First-principles data

r2SCAN on r2SCAN+rVV10 geometries run on bare cubic TaN(100), distorted, In atom (in Cl2In; bonded to 2 Cl, and to Ta of the surface) of reacted InCl3 (split into Cl2In (on Ta) and Cl (on Ta)), coverage 0.65 per nm² (remark: the thin slab distorts; the surface is metastable, as it has a lower form; other products may be lower) finished: net Bader charge of the indium atom in the ground state = 0.65 e, q_Bader(In) with the core hole (hole charge included) = 0.69 e, ΔN_Bader of the adsorbate (core-hole state minus ground state, overestimates charge transfer) = 0.93
r2SCAN on r2SCAN+rVV10 geometries run on clean In0.5Ga0.5As(110), surface In atom (bonded to 3 As, and to F of the adsorbate; 0.5 Å below the adsorbate-free surface's top heavy atom) beside reacted SF6 (split into F3S (with no bond to the surface), F (on In), F (on As) and F (on Ga)), 0.69 nm⁻² coverage (remark: the alloy is an ordered stand-in; other products may be lower) finished: net Bader charge of the indium atom in the ground state = 0.97 e, q_Bader(In) with the core hole (hole charge included) = 1.10 e
r2SCAN meta-GGA run on amorphous NbN with one added In atom, largest interstitial voids as initial sites, relaxed, arithmetic mean over sites (remark: a learned potential made the glass) finished: In Bader charge at the local minimum = 0.19 e, Bader volume of In at its equilibrium site = 19.4 Å^3, atomic magnetic moment of In at a local energy minimum = 0 Bohr magnetons, separation of the indium atom from its closest neighbor in the relaxed state = 2.32 Å
r2SCAN meta-GGA run on bixbyite indium(III) oxide (Ia-3), zirconium–oxygen complex (Zr_In–O_i), charge -1, on the In site with 6 O at 2.13 to 2.23 Å, atom: In with 7 O at 2.14 to 2.58 Å, 2.1 Å from the defect finished: net Bader charge on In in the ground state = 1.96 e, In Bader charge variation ΔQ with respect to the perfect lattice = 0.03 e
r2SCAN on r2SCAN+rVV10 geometries run on clean InAs(110), surface In atom (bonded to 3 As, and to N of the adsorbate; 0.2 Å below the adsorbate-free surface's top heavy atom) beside the adsorbed product of the step Hf(NMe2)4 → Hf(NMe2)3* + NMe2*, 0.64 nm⁻² coverage (remark: the product may have lower forms) finished: net Bader charge of the indium atom in the ground state = 1.02 e, q_Bader(In) with the core hole (hole charge included) = 1.16 e